crystal; space group; system; method; remark; surface energy [J/m2]
Ca2LaGa6; P6/mmm; (10-10) surface, 19.1 Å film; PET-MAD-S 1.6 (machine-learned potential); -; 1.24
monoclinic Ca3Ir2B(100) surface; C2/c; 13.4 Å film; HSE06; doubtful: it includes the strain energy of another functional's geometry; 1.06
trigonal RaPbTeO6(11-20) surface; P312; 5.5 Å film; r²SCAN; -; 0.83
trigonal Cs3Bi2Cl9(10-11) surface; P321; 10.8 Å film; PBEsol; -; 0.10
tetragonal Y5Te(110) surface; P4/mmm; 13.4 Å film; rev-vdW-DF2; doubtful: it includes the strain energy of another functional's geometry; 0.95
monoclinic Al2Cu(010) surface; P2_1/m; 8.4 Å film; BEEF-vdW; doubtful: it includes the strain energy of another functional's geometry; 1.06
tetragonal KCaAs(100) surface; P4/nmm; 12.7 Å film; r2SCAN+D3(BJ); doubtful: it includes the strain energy of another functional's geometry; 0.62
monoclinic La4RhIn(001) surface; C2/c; 11.2 Å film; r2SCAN+SOC; doubtful: it includes the strain energy of another functional's geometry; 0.85
hexagonal Sr2CaAg6(10-10) surface; P6/mmm; 21.2 Å film; SCAN+rVV10; doubtful: it includes the strain energy of another functional's geometry; 0.88
D019 Ti3Sn(0001) surface; P6_3/mmc; 9.4 Å film; PET-MAD-S 1.6 (machine-learned potential); -; 1.69
tetragonal MgPt2Al(100) surface; I4/mmm; 4.1 Å film; vdW-DF-cx; doubtful: it includes the strain energy of another functional's geometry; 1.70
YAuBi2; P4/nmm; (101) surface, 8.3 Å film; HSE06; doubtful: it includes the strain energy of another functional's geometry; 0.59
BaCuBSe3; C2/m; (100) surface, 10.3 Å film; rev-vdW-DF2; doubtful: it includes the strain energy of another functional's geometry; 0.52
tetragonal Be4B(100) surface; P4/nmm; 5.0 Å film; rev-vdW-DF2; doubtful: it includes the strain energy of another functional's geometry; 2.33
tetragonal CoCu8(001) surface; I4/mmm; 5.3 Å film; MEAM (force field); -; 1.41
hexagonal Hf2RuAl3(10-10) surface; P6_3/mmc; 9.0 Å film; BEEF-vdW; doubtful: it includes the strain energy of another functional's geometry; 1.82
monoclinic In2GaAl2As5(100) surface; C2; 9.2 Å film; r2SCAN-L; doubtful: it includes the strain energy of another functional's geometry; 0.89
orthorhombic InCu3O2(110) surface; Cmce; 9.2 Å film; PBEsol; -; 0.56
hexagonal Ti3Ru2Sn3(10-10) surface; P-62m; 6.3 Å film; MACE-MPA-0 (machine-learned potential); -; 1.67
rhombohedral Ca3La2(11-20) surface; R-3m; 7.5 Å film; r²SCAN; -; 0.68
Y3Se2; R-3c; (10-11) surface, 5.7 Å film; PET-OMat-S (machine-learned potential); -; 0.66
W7Ni6; R-3m; (10-11) surface, 12.2 Å film; r2SCAN+rVV10; -; 3.59
Ir2CoPt; R3m; (11-20) surface, 5.4 Å film; HISS; doubtful: it includes the strain energy of another functional's geometry; 2.75
Sc2VC2; C2/c; (110) surface, 9.1 Å film; WC; -; 2.51